Task: estimate the r2SCAN+D3(BJ) result for monoclinic Bi4SSeTe4 (space group No. 8).
Answer: mean bond length at the Bi site for 6-fold coordination 3.089 Å